First-principles data

rhombohedral CdZn4Se4Te [R3m] by BEEF-vdW → ΔH_f -0.61 eV/atom
La4MgIn3 [R-3m] by rev-vdW-DF2 → ΔH_f -0.45 eV/atom
trigonal Li7Ag2 [P-31m] by MS2 (remark: doubtful: it includes the strain energy of another functional's geometry) → ΔH_f -0.08 eV/atom
trigonal Ca2TeCl2 [P-3m1] by RPA@r²SCAN → ΔH_f -2.36 eV/atom
rhombohedral NbPd2Au [R-3m] by RPA@r²SCAN → ΔH_f -0.21 eV/atom
orthorhombic CsMg3ZnPAs2 [Pmm2] by DFT-HSE06 (remark: doubtful: it includes the strain energy of another functional's geometry) → ΔH_f -0.68 eV/atom
Pd2B [P63/mmc] by MACE-MPA-0 (machine-learned potential) → ΔH_f -0.13 eV/atom
orthorhombic POI3 [Pmn2_1] by r²SCAN+D4 (remark: doubtful: it includes the strain energy of another functional's geometry) → ΔH_f -0.75 eV/atom
triclinic Sc3AuO6 [P-1] by RPA@r²SCAN (remark: doubtful: it includes the strain energy of another functional's geometry) → ΔH_f -2.90 eV/atom
rhombohedral Mn2Cr3AlS8 [R-3m] by DFT (LDA) (remark: doubtful: it includes the strain energy of another functional's geometry) → ΔH_f -0.67 eV/atom
triclinic Lu3CuO6 [P-1] by DFT-r2SCAN → ΔH_f -3.08 eV/atom
orthorhombic MgAg2GeSe4 [Ama2] by DFT-HSE06 → ΔH_f -0.57 eV/atom
monoclinic ScMnH5 [C2/c] by DFT-r2SCAN (remark: doubtful) → ΔH_f -0.15 eV/atom
trigonal LiAgVF6 [P312] by DFT-r2SCAN → ΔH_f -2.71 eV/atom
tetragonal GeSb2Te4 [I-4m2] by PET-OMAD-S (machine-learned potential) → ΔH_f -0.01 eV/atom [measured: GeSb2Te4 (layered tetradymite-like, R-3m): formation enthalpy = -79.14 kJ/mol (298 K, silver-saturated, extrapolated from 455-505 K, EMF of galvanic cells)]
cubic AgTi7 [Fm-3m] by N12 → ΔH_f 0.11 eV/atom
trigonal Ta4V6GeSi [P-3m1] by DFT-PBEsol → ΔH_f -0.33 eV/atom
hexagonal RuCo7 [P-6m2] by BEEF-vdW (remark: doubtful: it includes the strain energy of another functional's geometry) → ΔH_f 0.09 eV/atom
CrZn3 [I4/mmm] by PET-OMat-S (machine-learned potential) → ΔH_f 0.08 eV/atom
rhombohedral CsNa2As [R-3m] by DFT (LDA) (remark: doubtful: it includes the strain energy of another functional's geometry) → ΔH_f -0.38 eV/atom
monoclinic TlInZn2Bi2 [Cm] by DFT-r2SCAN (remark: doubtful: it includes the strain energy of another functional's geometry) → ΔH_f 0.13 eV/atom
AlVTa2O8 [I-4] by DFT-r2SCAN → ΔH_f -3.02 eV/atom
trigonal VPt2S2Se4 [P3m1], FM spin arrangement by r²SCAN+D3(BJ) → ΔH_f -0.57 eV/atom
tetragonal Sc2FeZn4Ge2 [I4/mmm] by vdW-DF2 (remark: doubtful: it includes the strain energy of another functional's geometry) → ΔH_f -0.28 eV/atom
trigonal NbV5 [P-3m1] by PET-OMat-S (machine-learned potential) → ΔH_f 0.04 eV/atom
triclinic Zn3GeO4 [P1] by DFT-r2SCAN → ΔH_f -1.45 eV/atom
MgLu2S3 [P-3m1] by DFT-r2SCAN → ΔH_f -1.94 eV/atom
Re2Ag [Fmmm] by r²SCAN+rVV10 → ΔH_f 0.46 eV/atom
hexagonal RbLiWO4 [P6_3] by DFT-HSE06 → ΔH_f -2.26 eV/atom
Pd2Se3 [R-3m] by DFT (LDA) (remark: doubtful: it includes the strain energy of another functional's geometry) → ΔH_f -0.28 eV/atom
MgVRh4Ga2 [P4/mmm] by DFT (LDA) → ΔH_f -0.63 eV/atom
Ba7Bi3O2 [I4/mmm] by SevenNet-l3i5 (machine-learned potential) → ΔH_f -1.50 eV/atom